Calculated properties

Formula, Space group, Case, Functional, Remark, Result
(101)-oriented alpha-cristobalite SiO2 with a silanol number of 4.9 OH/nm2 (all single silanols), -, "reaction O-Al(NMe2)2* + NH3 → O-Al(NH2)(NMe2)* + HNMe2 (co-reactant's ligand exchange; following O-H* + Al(NMe2)3 → O-Al(NMe2)2* + HNMe2; the grafted Al is bonded to one O and one OH of the surface), slab area 1.63 nm² per cell", HSE06-D3(BJ)//r2SCAN+rVV10 with a ωB97M-V cluster correction, r2SCAN+rVV10 missed its lab check on barriers; a higher saddle may lie on the way; the saddle covers only a later part of the step, E(TS) − E(adsorbed reactants) 0.11 eV; TS energy relative to isolated reactants -0.83 eV
ZnTe, F-43m, "vacancy of Te, in its lowest form at each charge", r2SCAN meta-GGA, not checked against measurements, "P_min (q = 0), lowest principal value of the elastic dipole tensor Pij (P > 0 for expansion) -9.1 eV; intermediate eigenvalue of the elastic dipole tensor in charge state 0 (positive for lattice expansion) -2.5 eV; highest principal component of the elastic dipole tensor, P_max (charge state 0, positive for expansion of the host) -1.7 eV"